Simulation summary

| Crystal | Symmetry | Method | Unit-cell parameter a [Å] | c [Å] | Density ρ [g cm⁻³] | Mean nearest-neighbour (NN) spacing [Å] | Minimum interatomic distance [Å] |
|---|---|---|---|---|---|---|---|
| MgLa2SnO6 | No. 148 | HSE06 | 5.699 | 13.68 | 6.691 | 2.114 | 2.049 |